We ran PBEsol on h-ZrRuP in P-62m and found that its density of states within about 0.2 eV of the Fermi energy is 0.605 states/eV per atom.